Computed values

## SnPtU (No. 189), (10-10) face, 12.6 Å film
PBEsol results
remark: doubtful: the result may have an error that comes from the set-up or the analysis
largest spin moment on one atom: 2.375 μB

## HFeO2 (P1)
r²SCAN+rVV10 results
largest spin moment on one atom: 3.945 μB
expt.: HFeO2 (α (goethite), Pnma): ordered moment 4 μB (for Fe)

## delafossite CuInO2 (R-3m), W substituting for Cu, 1 in 7
SOGGA results
largest spin moment on one atom: 0.514 μB

## NiPdCo2Fe4 (No. 99)
PBEsol results
largest spin moment on one atom: 2.823 μB

## lithium iron orthosilicate (Li2FeSiO4) (No. 31)
SOGGA11 results
largest spin moment on one atom: 3.518 μB

## karrooite (magnesium dititanate), W_Mg defect, 1 in 6
SCAN+rVV10 results
remark: doubtful: differences from other cells or methods may come from unequal k-meshes, smearings or other settings
largest spin moment on one atom: 1.351 μB

## CrRb3H6 (No. 225), (110) face, 9.3 Å film
HISS results
largest spin moment on one atom: 2.461 μB

## VAl2O5 (No. 63), (001) face, 4.8 Å film
HSE06 results
largest spin moment on one atom: 0.771 μB

## Bi2GdO4Cl (No. 123), under -3% of biaxial strain in the (001) plane
PBEsol results
largest spin moment on one atom: 6.805 μB

## ReCs2FBr5 (No. 107), (100) face, 3.7 Å film
r²SCAN+D3(BJ) results
remark: not the ground state
largest spin moment on one atom: 1.611 μB

## Sr5O4 (No. 87), W_Sr defect (5-fold site), 1 in 20
r²SCAN results
remark: doubtful: differences from other cells or methods may come from unequal k-meshes, smearings or other settings
largest spin moment on one atom: 1.629 μB

## scandium orthoaluminate perovskite, Ta_Al defect, 1 in 8
optB88-vdW results
remark: doubtful: differences from other cells or methods may come from unequal k-meshes, smearings or other settings
largest spin moment on one atom: 0.902 μB